{"compound": "(100)-oriented Al6P5Sb surface", "space_group": "No. 5", "system": "t_film = 17.7 Å", "method": "HISS", "calculated E_gap [eV]": 1.75}
{"compound": "Sc4FeCo3 intermetallic", "space_group": "No. 139", "system": "(100) face, t_film = 8.7 Å", "method": "HSE06", "remark": "doubtful", "spin polarization near the Fermi level [%]": 22.79}
{"compound": "MgPd2Au5 intermetallic", "space_group": "No. 55", "system": "point defect v(Pd) (q = 0), 32-atom supercell, elemental reference states", "method": "HSE06", "remark": "doubtful: it includes the strain energy of another functional's geometry", "formation energy E_f [eV]": 1.46}
{"compound": "Ti5VAu2 intermetallic", "space_group": "No. 115", "system": "point defect Va(Au) (q = 0), 32-atom supercell, elemental reference states", "method": "r2SCAN", "formation energy E_f [eV]": 3.99}
{"compound": "In2Ga3P4Sb", "space_group": "P1", "system": "neutral In vacancy (site 1 of 2), 30-atom cell", "method": "r2SCAN+rVV10", "remark": "doubtful", "net spin magnetisation per cell [μ_B]": 1}
{"compound": "Ca2LaBiO6", "space_group": "R-3", "system": "(11-20) surface, 9.0 Å film", "method": "r2SCAN", "E_surf [J m-2]": 0.98}
{"compound": "Pb4SnS3Se2", "space_group": "No. 44", "system": "point defect Ge(Pb) (site 4 of 4), substituted fraction x = 1/12", "method": "r2SCAN", "ΔE_sub [eV]": 1.20}
{"compound": "CsNaCdO2", "space_group": "C2/c", "method": "SevenNet-0 (machine-learned potential)", "volume per atom [A^3/atom]": 19.8}
{"compound": "Dy2Pd2Cd intermetallic", "space_group": "No. 127", "system": "(100) face, t_film = 3.8 Å", "method": "PBEsol+SOC", "E_surf [J m-2]": 1.22}
{"compound": "CaAuAl intermetallic", "space_group": "No. 157", "system": "point defect v(Ca) (q = 0), periodic cell with 27 atoms", "method": "LDA", "density of states within about 0.4 eV of the Fermi energy [states/eV per atom]": 0.524}
{"compound": "Rb2Co2NiS4 (rubidium cobalt nickel sulfide)", "space_group": "No. 69", "system": "point defect Au(Ni), substituted fraction x = 1/4", "method": "r2SCAN", "calculated max. energy gap near EF [eV]": 0.371, "calculated energy gap between occupied and unoccupied states [eV]": 0.371}
{"compound": "CoNiAuCuN", "space_group": "No. 47", "method": "r2SCAN", "density of states within about 0.4 eV of the Fermi energy [states/eV per atom]": 0.503, "spin polarization near the Fermi level [%]": -54.81, "maximum local spin moment [μ_B]": 1.736, "Ni2AuCuN–Co2AuCuN mixing energy (P4/mmm endmembers as reference) [meV atom⁻¹]": 9.710}
{"compound": "ScAl5N6 (scandium aluminum nitride)", "space_group": "No. 157", "method": "HLE16", "electron effective mass [m0]": 2.10}
{"compound": "SiGe", "space_group": "No. 25", "system": "point defect v(Si) (q = 0) (site 1 of 5), periodic cell with 64 atoms", "method": "TM", "remark": "doubtful: a label or description may not fit the structure that was computed", "calculated energy gap between occupied and unoccupied states [eV]": 0.000}
{"compound": "(11-20)-oriented CdHgSSe surface", "space_group": "No. 156", "system": "t_film = 8.5 Å", "method": "r2SCAN", "VBM depth below vacuum [eV]": 5.99}
{"compound": "Ta5VSn2 intermetallic", "space_group": "No. 115", "system": "point defect Nb(V), substituted fraction x = 1/4", "method": "HSE12s", "density of states within about 0.4 eV of the Fermi energy [states/eV per atom]": 0.796}